Simulation summary

r2SCAN+rVV10 gives Ruddlesden–Popper Rb2La2Ti3O10 a ΔEf of -3.37 eV/atom. r²SCAN gives Sc3Ni2CdAl3 [P-6] a ΔEf of -0.57 eV/atom. r2SCAN+U predicts that B-site ordered inverse spinel NiFe2O4 [P4_122, no. 91] has a ΔEf of -1.60 eV/atom. Experimentally, NiFe2O4 (Fd-3m) has a formation enthalpy of -1081.1 kJ/mol. GGA-PBE gives LiTaIrAl [F-43m] a ΔEf of -0.68 eV/atom.